Simulation summary

Within PBE+D3+U, orthorhombic ZnGeN2 [Pna21] (+3% biaxial strain in the (001) plane) is found to have an energy relative to the unstrained cell of 21.67 meV/atom and a mean in-plane stress, positive in tension of 10.23 GPa.

Within GFN1-xTB (tight binding), rock-salt CTi (ε_[001] = +1%, uniaxial) is found to have an energy relative to the unstrained cell of 1.113 meV/atom and a uniaxial stress, positive in tension of 3.445 GPa.

AlGaO₆Sc₂ [P6̄m2, #187] ((101̄0) biaxial strain, ε∥ = +1.5%, ε⊥ = 0) was studied in MACE-MPA-0 (machine-learned potential), where its energy relative to the unstrained cell equals 5.845 meV/atom and its mean in-plane stress, positive in tension equals 5.510 GPa.

Within rVV10, ZrPdS4 [P2/m] (-1.2% biaxial strain in the (100) plane) is found to have an energy relative to the unstrained cell of 2.416 meV/atom and a mean in-plane stress, positive in tension of -1.549 GPa.

Within PET-OMat-S+D3(BJ) (machine-learned potential), 2H beta-GaSe ([11̄00]–[0001] shear strain: +2.25%) is found to have an energy relative to the unstrained cell of 0.328 meV/atom and a shear stress of 0.186 GPa.

Within PBEsol, 2H delafossite AlCuO₂ ((0001) in-plane biaxial strain of -1%) is found to have an energy relative to the unstrained cell of 2.775 meV/atom.

O₃W [Im3̄, #204] ([001]–[110] shear strain: +1.8%) was studied in PBE, where its energy relative to the unstrained cell equals 0.980 meV/atom and its shear stress equals 1.227 GPa.

Within PET-MAD-S 1.6 (machine-learned potential), a sheet of Bi₂GeTe₄ (+2% uniaxial strain along the shortest lattice vector, other dimensions fixed) is found to have an energy relative to the unstrained cell of 2.155 meV/atom and a uniaxial stress, positive in tension of 1.450 N/m.

Pd6GeSi2 [P-62m] (+2% biaxial strain in the (0001) plane) was studied in MACE-MPA-0 (machine-learned potential), where its energy relative to the unstrained cell equals 3.284 meV/atom and its mean in-plane stress, positive in tension equals 1.631 GPa.

Within RPBE, ordered ZnTe₀.₅Se₀.₅ [P4̄m2, #115] ((100) in-plane biaxial strain of -1%) is found to have an energy relative to the unstrained cell of 1.312 meV/atom and a mean in-plane stress, positive in tension of -0.807 GPa.

N₂PbTi [P4/nmm, #129] ((100) biaxial strain, ε∥ = -3.6%, ε⊥ = 0) was studied in PET-OMAD-S (machine-learned potential), where its energy relative to the unstrained cell equals 36.03 meV/atom and its mean in-plane stress, positive in tension equals -12.67 GPa.

Within LDA, MoSSe [P6̄m2, #187] ((0001) biaxial strain, ε∥ = +3%, ε⊥ = 0) is found to have an energy relative to the unstrained cell of 24.88 meV/atom and a mean in-plane stress, positive in tension of 7.249 GPa.

Within MEAM (force field), Fe₂MnNi [C2/m, #12] ((001) in-plane biaxial strain of +1%) is found to have an energy relative to the unstrained cell of 1.344 meV/atom and a mean in-plane stress, positive in tension of 1.766 GPa.

Within PBEsol+D3(BJ), AsF₆Li [R3̄, #148] ([112̄0]–[11̄00] shear strain: +3.38%) is found to have an energy relative to the unstrained cell of 0.961 meV/atom and a shear stress of 0.795 GPa.

Al2NP [P3m1] (+6.75% shear strain between [0001] and [1-100]) was studied in PET-OMat-S (machine-learned potential), where its energy relative to the unstrained cell equals 10.37 meV/atom and its shear stress equals 3.280 GPa.

Mg₃MnO₄ [Pm3̄m, #221] ((001) in-plane biaxial strain of -2%) was studied in PET-OMat-S (machine-learned potential), where its energy relative to the unstrained cell equals 7.287 meV/atom and its mean in-plane stress, positive in tension equals -5.982 GPa.